Calculated properties

Calculations on CHCCHC(ads) → CCHC(ads) + CH(ads) on O-covered Ir(111), initial O coverage 5.8 atoms nm⁻² (1.03 nm² cell) with harmonic transition-state theory on RPBE//rev-vdW-DF2 (remark: the barrier may be too high, as the path starts above the reactants' lowest state; the layer rearranges into a higher form than its reference, and a lower one may exist) yield a log10 of the forward rate constant in s⁻¹ (200 °C) of -4.7, a log10 of the forward rate constant in s⁻¹ (300 °C) of -1.6, a log10 of the forward rate constant in s⁻¹ (400 °C) of 0.5 and a log10 of the backward rate constant in s⁻¹ (300 °C, per site at unit coverages) of -0.8.
With harmonic transition-state theory on r2SCAN+rVV10//rev-vdW-DF2, we obtain for the elementary step CH3CH(CH3)OH* → CH3CH(CH2)OH* + H* on Cl-covered Rh(111) with 6.0 preadsorbed Cl atoms per nm² (1.01 nm² cell) (remark: the same calculation in rev-vdW-DF2 missed its lab check on clean surfaces' barriers; the slab's lower magnetic state isn't used; may be too fast, as any rise to the separated fragments isn't counted) a log10 of the forward rate constant in s⁻¹ (200 °C) of 4.2, a log10 of the forward rate constant in s⁻¹ (300 °C) of 5.5 and a log10 of the forward rate constant in s⁻¹ (400 °C) of 6.4.
With harmonic transition-state theory on r2SCAN+rVV10//rev-vdW-DF2, we obtain for the reaction CHNH2* → CNH2* + H* on Al-terminated NiAl(100) (remark: the same calculation in rev-vdW-DF2 missed its lab check on barriers) a log10 of the forward rate constant in s⁻¹ (200 °C) of -0.2, a log10 of the forward rate constant in s⁻¹ (300 °C) of 2.3, a log10 of the forward rate constant in s⁻¹ (400 °C) of 4.1 and a log10 of the backward rate constant in s⁻¹ (300 °C, per site at unit coverages) of 5.2.
Calculations on the elementary step MoOCl4* → MoOCl3* + Cl* on Si-covered Mo(321) with 5.4 preadsorbed Si atoms per nm² (1.11 nm² cell) with harmonic transition-state theory on rev-vdW-DF2 (remark: this method missed its lab check on clean surfaces' barriers; it may split as it lands; may be too fast, as any rise to the separated fragments isn't counted; further bonds break past the saddle) yield a log10 of the forward rate constant in s⁻¹ (200 °C) of 11.1, a log10 of the forward rate constant in s⁻¹ (300 °C) of 11.4 and a log10 of the forward rate constant in s⁻¹ (400 °C) of 11.6.